Relaxed structures from a DFT study of a Ga vacancy near the interface of SiO2 on GaN(1-100)

They can include metastable forms and reference structures, such as a clean host or a free molecule. Learned potentials proposed many of the starting structures, and made any amorphous part.

A periodic cell (Ga79H4N80O70Si35, charge +3), relaxed in r2SCAN:
268
Lattice="12.7344 0 0 0 10.3688 0 -0.7418 0.9081 25.2844" pbc="T T T"
N 10.901 4.689 0.411
Ga 10.912 2.721 0.582
N 4.578 4.833 0.619
Ga 10.942 7.929 0.62
Ga 1.397 8.036 0.58
N 10.863 9.88 0.64
N 1.469 10.023 0.593
Ga 1.399 2.79 0.661
N 7.718 4.602 0.692
N 1.401 4.741 0.657
Ga 7.748 8.011 0.661
Ga 4.604 2.882 0.756
Ga 4.559 8.056 0.775
N 4.63 10.007 0.815
Ga 7.747 2.695 0.928
N 7.709 9.977 0.896
Ga 12.479 5.417 1.435
Ga 12.526 0.235 1.463
Ga 9.346 5.354 1.511
N 12.52 2.183 1.586
Ga 6.179 5.425 1.615
Ga 2.976 5.482 1.555
N 9.348 7.302 1.608
N 12.557 7.366 1.579
Ga 9.358 0.206 1.698
Ga 2.993 0.269 1.657
N 9.413 2.148 1.731
N 2.991 2.222 1.657
N 2.929 7.418 1.666
N 6.168 7.366 1.673
Ga 6.156 0.258 1.806
N 6.115 2.197 1.815
N 12.51 4.779 3.343
Ga 12.475 2.826 3.423
Ga 3.003 2.862 3.432
N 2.977 4.81 3.431
N 9.349 4.769 3.41
Ga 9.358 7.964 3.424
Ga 12.53 8.003 3.389
N 12.537 9.965 3.372
Ga 9.407 2.824 3.522
N 6.157 4.805 3.49
Ga 2.957 8.028 3.471
Ga 6.162 8.001 3.49
N 9.357 9.918 3.521
N 2.976 9.986 3.495
Ga 6.144 2.862 3.557
N 6.153 9.951 3.604
Ga 1.355 0.235 4.329
Ga 10.97 0.241 4.339
Ga 1.344 5.448 4.275
Ga 7.783 5.435 4.346
Ga 10.946 5.379 4.339
Ga 7.78 0.221 4.409
Ga 4.549 0.251 4.434
N 1.364 2.195 4.365
N 7.779 2.182 4.435
N 10.957 2.155 4.415
Ga 4.555 5.455 4.38
N 10.962 7.35 4.353
N 1.365 7.384 4.402
N 4.547 7.396 4.426
N 7.767 7.371 4.413
N 4.543 2.212 4.462
Ga 1.66 2.97 6.021
Ga 7.646 2.917 6.149
N 1.378 4.818 6.197
N 4.567 4.804 6.246
N 7.766 4.81 6.238
N 10.927 4.911 6.212
Ga 10.949 7.88 6.182
Ga 1.418 7.967 6.221
Ga 4.56 8.036 6.249
Ga 7.735 7.99 6.231
N 10.958 9.903 6.194
N 1.394 9.981 6.204
Ga 4.596 2.859 6.259
N 4.554 9.991 6.275
N 7.755 9.979 6.262
N 10.704 2.605 6.586
N 9.634 2.337 7.002
Ga 9.37 5.44 7.146
Ga 12.494 5.411 7.13
Ga 9.378 10.307 7.139
N 2.954 2.207 7.162
N 6.204 2.208 7.183
Ga 2.984 5.467 7.161
Ga 6.161 5.457 7.165
N -0.172 7.413 7.224
N 2.976 7.405 7.215
N 6.148 7.4 7.179
N 9.347 7.414 7.179
Ga -0.199 10.152 7.156
Ga 2.966 10.609 7.171
Ga 6.153 10.612 7.169
Ga 2.976 2.874 8.985
Ga 6.162 2.876 9.011
N -0.223 4.834 9.012
N 2.959 4.817 8.983
N 6.172 4.818 9.002
N 9.348 4.828 9.015
Ga 6.14 8.038 9.022
Ga 9.364 8.009 9.024
N -0.207 9.983 9.021
N 2.956 9.995 8.999
N 6.149 9.99 8.99
N 9.361 10.009 9.001
Ga -0.164 7.981 9.112
Ga 2.97 8.046 9.075
Ga 9.338 2.955 9.25
Ga -0.233 2.989 9.333
N 1.367 2.186 9.857
N 4.567 2.204 9.869
Ga 1.41 5.494 9.947
Ga 4.565 5.467 9.907
N 7.762 7.389 9.884
Ga 4.555 10.609 9.934
Ga 7.725 10.634 9.9
N 7.746 2.227 9.958
N 10.923 2.208 9.985
Ga 7.74 5.448 9.975
Ga 10.913 5.467 10.005
N 4.554 7.412 9.994
N 10.951 7.399 9.986
Ga 1.397 10.576 9.973
Ga 10.943 10.604 9.955
N 1.415 7.424 10.105
Ga 1.401 2.888 11.707
Ga 4.558 2.863 11.688
N 1.36 4.84 11.733
N 4.561 4.817 11.695
Ga 7.771 8.054 11.686
N 4.534 9.971 11.74
N 7.727 10.001 11.688
N 7.786 4.793 11.812
N 10.907 4.811 11.827
Ga 10.961 8.022 11.838
N 1.383 9.947 11.781
N 10.947 9.974 11.753
Ga 7.695 2.86 11.881
Ga 10.934 2.878 11.924
Ga 4.573 8.037 11.88
Ga 1.425 8.029 12.085
N 2.963 2.224 12.534
N -0.153 2.156 12.635
N 6.25 7.348 12.627
Ga 9.318 10.591 12.64
N 6.086 2.148 12.727
N 9.32 2.159 12.693
Ga 2.992 5.431 12.692
Ga 6.14 5.399 12.691
N 9.319 7.438 12.677
Ga -0.197 10.556 12.743
Ga 6.132 10.555 12.698
Ga -0.205 5.388 12.8
Ga 2.971 10.616 12.756
Ga 9.331 5.464 12.863
N -0.24 7.333 12.935
N 3.095 7.38 13.122
H 9.327 2.422 13.684
Si 2.904 2.861 14.198
O 2.875 4.445 14.169
O 5.994 4.409 14.195
O 6.094 9.542 14.205
O 9.152 9.783 14.224
H 2.887 10.266 14.225
Si 0.043 2.757 14.299
O -0.184 4.337 14.274
Si 6.366 7.97 14.291
Si 9.213 8.188 14.305
O -0.215 9.613 14.295
Si 5.769 2.839 14.359
O 9.482 5.002 14.599
Si 12.157 8.077 14.571
O 1.518 2.28 14.794
O 4.284 2.345 14.831
O 5.204 7.061 14.945
Si 3.629 7.483 14.944
O 7.824 7.593 14.912
O 10.606 7.757 14.964
O 11.641 1.902 15.05
O 6.703 2.128 15.417
O 3.701 8.925 15.702
O 0.172 7.36 15.784
O 2.843 6.437 15.869
Si 9.37 4.682 16.188
O 7.906 4.105 16.509
Si 11.366 2.25 16.619
O 10.393 3.506 16.601
Si 7.294 2.661 16.834
O 8.276 1.437 17.113
O 0.051 2.671 17.244
O 9.634 5.864 17.244
Si 3.904 9.171 17.324
O 10.784 0.983 17.419
Si 0.104 7.581 17.418
Si 2.79 6.404 17.517
O 0.411 9.162 17.569
O 2.798 10.299 17.673
O 1.248 6.575 17.967
O 3.638 7.705 17.976
O 5.302 9.628 18.017
O 6.309 2.898 18.066
Si 9.36 1.028 18.202
O 3.434 5.082 18.17
O 11.477 7.295 18.207
Si 1.437 9.986 18.5
Si 10.123 6.521 18.639
Si 0.434 2.494 18.812
O 9.017 9.977 18.799
O 0.81 0.958 19.094
O 1.638 3.468 19.11
O 8.929 7.471 19.156
O 9.396 2.198 19.322
O 4.147 2.759 19.347
Si 3.114 3.988 19.34
Si 5.733 2.526 19.523
Si 5.637 9.826 19.625
O 11.923 2.928 19.721
O 1.821 8.983 19.681
O 6.053 0.995 19.879
O 10.448 5.565 19.928
Si 8.547 8.863 19.856
O 6.936 8.947 20.071
Si 10.588 2.365 20.413
O 4.308 9.524 20.524
O 6.365 3.42 20.726
O 3.173 4.614 20.819
Si 2.911 8.739 20.828
O 10.906 0.883 20.947
O 3.278 7.186 20.878
O 8.172 5.311 21.156
O 5.492 5.842 21.221
O 9.424 9.069 21.222
Si 9.77 5.044 21.313
O 10.085 3.461 21.483
Si 6.688 4.785 21.522
Si 3.889 5.863 21.505
O 12.062 8.951 21.771
Si 10.721 9.882 21.78
O 2.074 9.113 22.152
O 10.355 5.732 22.702
Si 0.589 9.255 22.775
O 3.496 5.781 23.094
O 0.319 10.844 23.107
O 6.692 4.673 23.157
O 10.545 10.398 23.306
O 2.636 0.877 23.838
O 8.229 11.036 23.819
O 5.443 11.059 23.88
O 8.279 6.605 23.956
Si 9.887 6.45 24.075
Si 1.099 1.275 24.233
Si 6.903 5.848 24.229
O 5.639 6.829 24.15
O 0.552 8.398 24.151
Si 9.765 1.025 24.262
Si 4.043 6.621 24.338
O 10.118 2.587 24.366
O 0.788 2.838 24.358
O 10.466 7.901 24.362
H 7.056 8.73 24.441
Si 6.876 1.165 24.525
Si 4.042 1.293 24.472
O 4.093 2.888 24.518
O 3.466 8.095 24.511
O 6.969 2.737 24.658
H 0.69 5.987 24.973

A periodic cell (Ga79H4N80O70Si35, charge +3), relaxed in r2SCAN:
268
Lattice="12.7344 0 0 0 10.3688 0 -0.7418 0.9081 25.2844" pbc="T T T"
N 10.934 4.714 0.415
Ga 1.481 2.819 0.64
Ga 10.951 2.755 0.601
N 1.452 4.769 0.632
N 4.625 4.854 0.642
Ga 10.969 7.958 0.626
Ga 1.444 8.067 0.585
N 1.509 10.053 0.601
N 7.76 4.614 0.723
Ga 7.78 8.037 0.69
N 10.897 9.908 0.655
Ga 4.674 2.908 0.812
Ga 4.599 8.076 0.791
N 4.678 10.03 0.834
N 7.76 10.003 0.935
Ga 7.812 2.72 1.024
Ga 12.532 5.467 1.376
Ga 12.563 0.244 1.466
Ga 9.376 5.391 1.506
N 12.571 2.197 1.568
Ga 6.217 5.444 1.648
Ga 3.021 5.507 1.564
N 9.39 7.332 1.643
N 12.584 7.405 1.587
Ga 9.409 0.222 1.74
Ga 3.037 0.297 1.671
N 3.042 2.25 1.667
N 2.961 7.442 1.671
N 6.206 7.386 1.695
Ga 6.198 0.279 1.845
N 6.184 2.218 1.891
N 9.516 2.172 1.854
Ga -0.046 2.889 3.323
N 12.585 4.811 3.296
N 3.017 4.831 3.421
N 9.378 4.799 3.432
Ga 12.56 8.023 3.411
N 12.534 10.011 3.397
Ga 3.061 2.88 3.462
N 6.201 4.815 3.516
Ga 6.186 8.015 3.518
Ga 9.379 7.975 3.47
Ga 2.984 8.05 3.483
N 2.998 10.004 3.495
Ga 9.403 2.885 3.615
N 6.186 9.964 3.629
N 9.405 9.96 3.569
Ga 6.214 2.87 3.658
Ga 11.007 5.401 4.219
Ga 1.393 0.259 4.349
N 1.428 2.222 4.343
Ga 1.417 5.485 4.299
Ga 11.004 0.2 4.441
Ga 7.795 5.442 4.405
Ga 4.585 5.465 4.393
N 10.988 7.329 4.42
N 1.383 7.42 4.404
N 4.567 7.405 4.427
N 7.794 7.382 4.439
Ga 7.795 0.234 4.47
Ga 4.569 0.26 4.458
N 4.584 2.215 4.472
N 7.867 2.197 4.559
N 11.136 2.34 4.719
N 11.498 3.003 5.886
N 11.27 4.291 5.995
Ga 1.483 2.9 6.121
N 7.778 4.739 6.25
N 1.408 4.82 6.156
N 4.56 4.802 6.234
Ga 1.365 8.034 6.238
Ga 10.931 7.993 6.244
N 1.323 10.013 6.205
Ga 4.566 2.851 6.279
Ga 4.541 8.032 6.264
Ga 7.725 8.032 6.26
N 4.519 9.98 6.275
N 7.725 9.975 6.297
N 10.866 9.978 6.26
Ga 7.842 2.753 6.426
N 12.305 2.356 6.827
N 2.925 2.202 7.141
Ga 12.462 10.595 7.102
Ga 9.275 0.281 7.205
N 6.141 2.195 7.195
Ga -0.127 5.404 7.164
Ga 6.125 5.423 7.177
Ga 2.98 5.469 7.151
N 12.508 7.346 7.176
N 2.937 7.412 7.196
N 6.141 7.373 7.174
N 9.35 7.369 7.172
Ga 2.925 10.61 7.17
Ga 6.103 10.609 7.192
Ga 9.098 5.506 7.327
N -0.257 10.007 8.931
Ga 6.101 2.837 9.029
Ga 9.217 2.777 8.957
Ga 2.913 2.855 8.972
Ga 12.402 2.9 8.959
N 9.316 4.744 9.013
N 2.92 4.808 8.961
N 6.136 4.792 9.005
N 12.47 4.816 8.967
Ga 6.105 8.012 9.03
Ga 9.334 8.04 9.032
N 2.91 9.983 8.986
N 6.096 9.959 8.997
N 9.295 9.989 9.001
Ga -0.212 8.027 9.051
Ga 2.928 8.04 9.069
N 1.264 2.194 9.764
N 10.848 2.203 9.841
N 4.497 2.186 9.869
Ga 4.518 5.447 9.905
Ga 1.349 5.48 9.916
N 7.737 7.347 9.867
N 10.922 7.383 9.941
Ga 1.329 10.589 9.924
Ga 4.5 10.592 9.933
Ga 7.666 10.622 9.916
Ga 10.902 10.61 9.91
N 7.672 2.206 9.976
Ga 7.7 5.398 10.008
Ga 10.892 5.435 9.966
N 4.512 7.392 9.983
N 1.356 7.419 10.057
Ga 1.305 2.872 11.604
Ga 4.5 2.842 11.686
N 1.311 4.832 11.693
N 4.516 4.798 11.69
Ga 7.734 8.028 11.675
N 1.327 9.941 11.732
N 4.483 9.954 11.736
N 7.675 9.97 11.691
N 10.903 9.958 11.706
Ga 10.875 2.858 11.752
N 7.741 4.769 11.83
N 10.862 4.798 11.777
Ga 10.926 8.008 11.796
Ga 7.656 2.83 11.861
Ga 4.53 8.021 11.874
Ga 1.375 8.023 12.042
N 2.873 2.218 12.476
N 9.298 2.142 12.628
N -0.237 2.151 12.563
N 6.209 7.326 12.614
Ga 9.282 10.577 12.608
N 6.035 2.13 12.733
Ga 2.932 5.414 12.667
Ga 6.089 5.375 12.7
N 9.29 7.419 12.653
Ga 6.082 10.54 12.696
Ga -0.251 10.552 12.693
Ga 2.903 10.611 12.721
Ga -0.256 5.375 12.751
Ga 9.308 5.442 12.84
N -0.281 7.324 12.902
N 3.049 7.365 13.104
H 9.367 2.419 13.612
Si 2.811 2.844 14.141
O 2.797 4.43 14.143
Si -0.043 2.753 14.222
O -0.24 4.337 14.228
O 5.923 4.385 14.203
O 6.055 9.525 14.203
O 9.13 9.769 14.196
H 2.807 10.251 14.189
Si 6.334 7.954 14.276
Si 9.187 8.174 14.278
O -0.265 9.614 14.252
Si 5.686 2.814 14.361
Si 12.123 8.076 14.534
O 9.491 5.018 14.585
O 1.425 2.257 14.726
O 4.187 2.318 14.78
O 5.168 7.05 14.932
Si 3.593 7.472 14.921
O 7.796 7.58 14.889
O 10.578 7.745 14.945
O 11.564 1.927 15.021
O 6.571 2.109 15.47
O 3.665 8.913 15.688
O 0.157 7.382 15.753
O 2.821 6.423 15.859
Si 9.354 4.692 16.167
O 7.893 4.081 16.427
Si 11.351 2.276 16.596
O 10.403 3.555 16.63
Si 7.254 2.671 16.826
O 8.238 1.447 17.114
O 0.052 2.658 17.217
O 9.546 5.875 17.245
Si 3.882 9.162 17.306
O 10.759 1.015 17.402
Si 0.082 7.577 17.386
Si 2.765 6.4 17.502
O 0.389 9.153 17.579
O 2.781 10.292 17.671
O 1.22 6.569 17.944
O 3.608 7.702 17.969
O 5.284 9.616 18.002
O 6.337 2.971 18.101
Si 9.341 1.051 18.189
O 3.413 5.089 18.177
O 11.448 7.276 18.162
Si 1.421 9.978 18.498
Si 10.092 6.526 18.619
Si 0.426 2.488 18.786
O 9.024 9.996 18.799
O 0.79 0.952 19.088
O 1.636 3.45 19.111
O 8.929 7.491 19.177
O 9.38 2.208 19.326
Si 3.101 3.998 19.346
O 4.154 2.785 19.366
Si 5.739 2.546 19.532
Si 5.632 9.834 19.602
O 11.914 2.94 19.689
O 1.813 8.989 19.692
O 6.05 1.005 19.844
O 10.429 5.57 19.911
Si 8.549 8.89 19.858
O 6.936 8.97 20.067
Si 10.587 2.381 20.396
O 4.31 9.54 20.517
O 6.369 3.401 20.769
O 3.148 4.632 20.829
Si 2.918 8.751 20.824
O 3.294 7.2 20.896
O 10.918 0.91 20.953
O 8.169 5.314 21.184
O 5.49 5.827 21.245
O 9.427 9.104 21.231
Si 9.771 5.054 21.303
O 10.097 3.475 21.48
Si 6.689 4.774 21.545
Si 3.886 5.867 21.515
O 12.074 8.977 21.784
Si 10.731 9.909 21.78
O 2.093 9.125 22.162
O 10.369 5.752 22.691
Si 0.608 9.273 22.778
O 3.513 5.796 23.115
O 0.363 10.865 23.117
O 6.699 4.66 23.185
O 10.58 10.428 23.316
O 8.267 11.061 23.838
O 2.692 0.926 23.855
O 5.508 11.121 23.915
O 8.298 6.602 23.974
Si 9.906 6.467 24.064
Si 1.146 1.299 24.235
Si 6.926 5.837 24.248
O 5.676 6.834 24.173
O 0.564 8.421 24.161
Si 9.802 1.053 24.273
O 0.82 2.861 24.348
O 10.149 2.617 24.397
Si 4.079 6.634 24.352
O 10.479 7.918 24.374
Si 4.096 1.333 24.502
O 3.507 8.111 24.528
H 7.108 8.746 24.472
Si 6.937 1.208 24.57
O 4.174 2.925 24.569
O 7.105 2.774 24.75
H 0.762 6.01 24.947

A periodic cell (Ga79H4N80O70Si35, charge +3), relaxed in r2SCAN:
268
Lattice="12.7344 0 0 0 10.3688 0 -0.7418 0.9081 25.2844" pbc="T T T"
N 10.903 4.681 0.381
Ga 10.914 2.711 0.526
N 1.427 4.741 0.635
N 4.58 4.835 0.638
Ga 10.942 7.93 0.605
Ga 1.418 8.04 0.573
N 10.862 9.875 0.614
N 1.481 10.025 0.587
Ga 1.427 2.789 0.656
N 7.709 4.596 0.687
Ga 7.738 8.01 0.664
Ga 4.605 2.883 0.809
Ga 4.559 8.06 0.793
N 4.63 10.011 0.83
Ga 7.742 2.692 0.943
N 7.703 9.975 0.888
Ga 12.502 5.424 1.346
Ga 12.532 0.229 1.421
N 12.517 2.177 1.53
Ga 9.332 5.345 1.45
Ga 6.178 5.428 1.633
Ga 2.983 5.487 1.58
N 9.358 7.289 1.614
N 12.556 7.364 1.572
Ga 9.356 0.203 1.662
Ga 2.992 0.279 1.677
N 9.433 2.145 1.702
N 2.983 2.231 1.696
N 2.926 7.425 1.681
N 6.173 7.371 1.686
Ga 6.16 0.26 1.825
N 6.132 2.199 1.852
N 12.528 4.749 3.312
N 12.533 9.989 3.339
Ga 12.429 2.766 3.36
N 9.365 4.723 3.409
N 2.968 4.819 3.444
Ga 9.336 7.991 3.421
Ga 12.561 8.032 3.379
Ga 9.534 2.743 3.51
Ga 2.96 2.867 3.493
N 6.175 4.81 3.503
Ga 2.954 8.04 3.493
Ga 6.164 8.009 3.511
N 9.362 9.94 3.491
N 2.965 10 3.51
Ga 6.182 2.863 3.603
N 6.165 9.962 3.621
Ga 10.96 5.513 3.985
Ga 10.97 0.285 4.283
Ga 1.357 5.456 4.317
Ga 7.792 0.233 4.438
Ga 1.347 0.255 4.356
N 1.278 2.217 4.379
Ga 7.787 5.439 4.373
Ga 4.557 5.458 4.394
N 1.35 7.404 4.413
N 4.548 7.403 4.428
N 7.784 7.382 4.42
N 10.966 7.358 4.366
Ga 4.548 0.266 4.452
N 4.546 2.224 4.463
N 7.882 2.196 4.453
N 10.953 9.974 6.133
Ga 1.331 2.906 6.161
Ga 7.801 2.898 6.22
N 1.345 4.823 6.188
N 4.556 4.816 6.244
N 7.772 4.815 6.234
Ga 1.357 8.039 6.247
Ga 10.958 7.992 6.202
N 1.318 10.031 6.225
Ga 4.55 2.866 6.27
Ga 7.775 8.027 6.255
Ga 4.548 8.053 6.261
N 4.545 10.009 6.28
N 7.811 10.013 6.286
N 10.922 4.279 6.619
N 10.923 3 6.888
N 2.878 2.232 7.129
N 12.137 2.347 7.142
Ga 2.963 5.473 7.148
Ga 9.442 10.598 7.138
Ga 12.451 10.597 7.144
Ga 2.932 0.267 7.166
Ga 6.166 0.262 7.164
N 6.229 2.229 7.15
N 9.718 2.343 7.164
Ga -0.148 5.406 7.236
Ga 9.279 5.401 7.25
Ga 6.149 5.466 7.162
N 9.396 7.338 7.15
N 12.507 7.35 7.195
N 2.941 7.423 7.192
N 6.161 7.415 7.16
Ga 2.949 2.873 8.969
Ga 6.164 2.877 8.994
N 2.942 4.827 8.969
N 6.171 4.826 8.991
Ga 6.137 8.048 9.014
Ga 9.377 8.038 9.001
N -0.228 10.007 8.969
N 2.946 10.001 8.985
N 6.146 9.996 8.976
N 9.37 10.016 8.963
Ga -0.254 2.9 9.143
N -0.225 4.821 9.057
N 9.344 4.815 9.07
Ga -0.186 8.037 9.075
Ga 2.954 8.056 9.065
Ga 9.351 2.903 9.196
N 1.354 2.193 9.846
N 4.558 2.214 9.839
N 7.739 2.227 9.943
Ga 4.552 5.47 9.891
N 7.768 7.397 9.857
Ga 1.375 10.589 9.949
Ga 4.546 10.618 9.913
Ga 7.733 10.634 9.881
N 10.924 2.219 10.018
Ga 1.396 5.5 9.96
Ga 7.73 5.453 9.991
Ga 10.926 5.471 10.028
N 4.546 7.417 9.972
N 10.95 7.41 9.969
Ga 10.941 10.621 9.956
N 1.392 7.437 10.076
Ga 1.377 2.89 11.67
Ga 4.547 2.868 11.665
N 1.357 4.849 11.739
N 4.554 4.823 11.679
Ga 7.772 8.06 11.667
N 4.527 9.978 11.719
N 7.728 10.004 11.67
N 7.776 4.796 11.814
N 10.903 4.821 11.842
Ga 10.957 8.029 11.823
N 1.371 9.955 11.76
N 10.943 9.976 11.75
Ga 7.698 2.859 11.857
Ga 10.937 2.881 11.891
Ga 4.566 8.044 11.863
Ga 1.412 8.039 12.063
N 2.95 2.236 12.512
N -0.156 2.166 12.632
N 6.245 7.353 12.605
Ga 9.316 10.604 12.63
N 6.08 2.154 12.703
N 9.318 2.169 12.683
Ga 2.987 5.434 12.685
Ga 6.13 5.402 12.683
N 9.314 7.441 12.664
Ga -0.203 10.569 12.732
Ga 2.96 10.628 12.729
Ga 6.127 10.562 12.673
Ga -0.209 5.393 12.805
Ga 9.326 5.466 12.855
N -0.244 7.341 12.927
N 3.088 7.387 13.109
H 9.317 2.436 13.672
Si 2.902 2.864 14.178
O 2.891 4.45 14.165
O 5.983 4.411 14.187
O 6.086 9.55 14.183
O 9.144 9.79 14.212
H 2.88 10.267 14.198
Si 0.045 2.765 14.287
Si 5.762 2.838 14.335
O -0.18 4.347 14.282
Si 6.361 7.978 14.269
Si 9.207 8.195 14.288
O -0.219 9.625 14.287
O 9.456 5 14.593
Si 12.15 8.089 14.555
O 1.52 2.289 14.788
O 4.281 2.337 14.809
O 5.198 7.072 14.928
Si 3.623 7.492 14.926
O 7.816 7.601 14.896
O 11.644 1.911 15.046
O 10.599 7.764 14.95
O 6.704 2.131 15.392
O 3.695 8.932 15.694
O 0.165 7.379 15.776
O 2.841 6.449 15.863
Si 9.352 4.682 16.177
O 7.893 4.104 16.52
Si 11.361 2.261 16.606
O 10.377 3.509 16.597
Si 7.277 2.656 16.816
O 8.253 1.429 17.11
O 0.038 2.688 17.246
O 9.621 5.87 17.225
Si 3.895 9.179 17.313
O 10.777 0.992 17.405
Si 0.094 7.593 17.406
Si 2.78 6.417 17.507
O 0.397 9.174 17.576
O 2.79 10.307 17.67
O 6.277 2.883 18.041
O 1.238 6.589 17.959
O 3.626 7.717 17.976
O 5.292 9.637 18.012
Si 9.353 1.029 18.183
O 3.422 5.099 18.177
O 11.465 7.302 18.197
Si 1.429 9.998 18.496
Si 10.111 6.525 18.615
Si 0.422 2.507 18.809
O 9.029 9.975 18.789
O 0.807 0.973 19.092
O 1.617 3.49 19.118
O 8.913 7.467 19.141
O 9.385 2.193 19.312
O 4.125 2.767 19.344
Si 3.097 4.002 19.339
Si 5.71 2.53 19.504
Si 5.628 9.832 19.617
O 11.913 2.932 19.727
O 1.813 9.004 19.687
Si 8.542 8.863 19.836
O 6.032 1.004 19.881
O 10.432 5.563 19.904
O 6.934 8.96 20.061
Si 10.573 2.365 20.401
O 4.309 9.518 20.528
O 6.35 3.434 20.7
O 3.163 4.615 20.827
Si 2.905 8.745 20.824
O 10.894 0.887 20.949
O 3.255 7.188 20.884
O 8.153 5.325 21.149
O 5.475 5.854 21.231
O 9.425 9.056 21.205
Si 9.751 5.044 21.283
O 10.057 3.463 21.468
Si 6.671 4.79 21.505
Si 3.87 5.868 21.51
O 12.067 8.952 21.76
Si 10.718 9.873 21.757
O 2.077 9.117 22.16
O 10.343 5.735 22.674
Si 0.588 9.256 22.769
O 6.682 4.666 23.144
O 3.482 5.787 23.104
O 0.317 10.845 23.112
O 10.535 10.37 23.291
O 2.646 0.886 23.837
O 8.217 11.033 23.805
O 5.436 11.072 23.883
Si 9.878 6.449 24.043
O 8.269 6.598 23.96
O 0.541 8.398 24.148
Si 9.759 1.011 24.23
Si 1.11 1.277 24.227
Si 6.888 5.837 24.216
O 5.631 6.826 24.155
O 10.12 2.572 24.322
Si 4.035 6.62 24.35
O 0.8 2.84 24.353
O 10.465 7.891 24.357
H 7.079 8.715 24.447
Si 6.871 1.171 24.519
Si 4.042 1.303 24.49
O 3.462 8.094 24.532
O 4.095 2.897 24.564
O 6.984 2.742 24.668
H 0.746 5.979 24.948
